DFT results

crystal; space group; functional; result
V3Ta2WC6; P4mm; SevenNet-0 (machine-learned potential); "elastic constant C44 35.57 GPa; Poisson's ratio (Hill average) 0.416; longitudinal speed of sound in a polycrystal 6.240 km/s; transverse speed of sound in a polycrystal 2.372 km/s; elastic Debye temperature 371.1 K"
TaW2N3 (tantalum tungsten nitride); R32, No. 155; PET-OMAD-S (machine-learned potential); "elastic constant C44 138.0 GPa; Poisson's ratio (Hill average) 0.305; longitudinal speed of sound in a polycrystal 5.935 km/s; transverse speed of sound in a polycrystal 3.143 km/s; elastic Debye temperature 480.9 K"
BaAuZn2Si (barium gold zinc silicide); I4mm, No. 107; PET-OMat-S (machine-learned potential); "elastic constant C44 31.84 GPa; Poisson's ratio (Hill average) 0.309; longitudinal speed of sound in a polycrystal 3.507 km/s; transverse speed of sound in a polycrystal 1.843 km/s; elastic Debye temperature 218.7 K"
YAlSn; P-6m2; PET-OMat-S (machine-learned potential); "elastic constant C44 34.41 GPa; Poisson's ratio (Hill average) 0.337; longitudinal speed of sound in a polycrystal 4.258 km/s; transverse speed of sound in a polycrystal 2.110 km/s; elastic Debye temperature 244.5 K"
Hf-Zr-Ru compound HfZr2Ru3; P4/mmm, No. 123; MACE-MPA-0 (machine-learned potential); "elastic constant C44 62.31 GPa; Poisson's ratio (Hill average) 0.323; longitudinal speed of sound in a polycrystal 5.307 km/s; transverse speed of sound in a polycrystal 2.716 km/s; elastic Debye temperature 349.4 K"
Hf3PtAl3Si2 (hafnium platinum aluminum silicide); P-62m, No. 189; MACE-MPA-0 (machine-learned potential); "elastic constant C44 104.6 GPa; Poisson's ratio (Hill average) 0.309; longitudinal speed of sound in a polycrystal 5.091 km/s; transverse speed of sound in a polycrystal 2.678 km/s; elastic Debye temperature 347.9 K"
MnHgS2; P3m1; SevenNet-0 (machine-learned potential); "elastic constant C44 11.36 GPa; Poisson's ratio (Hill average) 0.380; longitudinal speed of sound in a polycrystal 3.532 km/s; transverse speed of sound in a polycrystal 1.553 km/s; elastic Debye temperature 179.6 K"
Ba2MgS2Br2; I4/mmm, No. 139; PET-OMat-S+D3(BJ) (machine-learned potential); "elastic constant C44 11.33 GPa; Poisson's ratio (Hill average) 0.288; longitudinal speed of sound in a polycrystal 3.868 km/s; transverse speed of sound in a polycrystal 2.110 km/s; elastic Debye temperature 228.4 K"
LiZnAsO4; I-4; SevenNet-l3i5+D3(BJ) (machine-learned potential); "elastic constant C44 33.83 GPa; Poisson's ratio (Hill average) 0.340; longitudinal speed of sound in a polycrystal 4.703 km/s; transverse speed of sound in a polycrystal 2.316 km/s; elastic Debye temperature 328.6 K"
ordered Zr0.5Ti0.5C; P-3m1, No. 164; PET-OMat-S (machine-learned potential); "elastic constant C44 161.0 GPa; Poisson's ratio (Hill average) 0.247; longitudinal speed of sound in a polycrystal 8.462 km/s; transverse speed of sound in a polycrystal 4.906 km/s; elastic Debye temperature 715.2 K"
Ag2MgGeTe4; I-4, No. 82; PET-MAD-S 1.6 (machine-learned potential); "elastic constant C44 18.43 GPa; Poisson's ratio (Hill average) 0.358; longitudinal speed of sound in a polycrystal 3.346 km/s; transverse speed of sound in a polycrystal 1.574 km/s; elastic Debye temperature 166.3 K"
TiCu5Sb (titanium copper antimonide); P4/mmm, No. 123; PET-OMat-S (machine-learned potential); "elastic constant C44 29.38 GPa; Poisson's ratio (Hill average) 0.399; longitudinal speed of sound in a polycrystal 4.189 km/s; transverse speed of sound in a polycrystal 1.718 km/s; elastic Debye temperature 232.9 K"
LiGdPtGe2 (lithium gadolinium platinum germanide); I-4m2, No. 119; SevenNet-l3i5 (machine-learned potential); "elastic constant C44 39.88 GPa; Poisson's ratio (Hill average) 0.350; longitudinal speed of sound in a polycrystal 3.857 km/s; transverse speed of sound in a polycrystal 1.851 km/s; elastic Debye temperature 235.3 K"
CaB2GeO6; R-3; MACE-MPA-0 (machine-learned potential); "elastic constant C44 47.40 GPa; Poisson's ratio (Hill average) 0.268; longitudinal speed of sound in a polycrystal 7.625 km/s; transverse speed of sound in a polycrystal 4.293 km/s; elastic Debye temperature 652.7 K"
Rh-Cu-Al compound RhCu2Al3; P4/mmm, No. 123; PET-OMat-S (machine-learned potential); "elastic constant C44 90.04 GPa; Poisson's ratio (Hill average) 0.380"
ordered CuGa0.5Al0.5Te2; I-4, No. 82; PET-OMAD-S+D3(BJ) (machine-learned potential); "elastic constant C44 30.85 GPa; Poisson's ratio (Hill average) 0.339; longitudinal speed of sound in a polycrystal 3.907 km/s; transverse speed of sound in a polycrystal 1.931 km/s; elastic Debye temperature 217.8 K"